tetragonal Y4Ni3Bi8 (P-4m2, no. 115) was studied in r2SCAN+rVV10, where its density equals 9.73 g/cc, its decomposition energy (negative if stable) equals 40 meV atom⁻¹, its E_coh equals 4.07 eV per atom and its total DOS at the Fermi energy equals 0.49 per eV per atom.
Within HSE06 with spin-orbit coupling where it matters, at 300 K, monoclinic Ag2ZnGeTeS3 (Cm, no. 8) is found to have a hole density-of-states effective mass (HSE06) of 2.85 m0.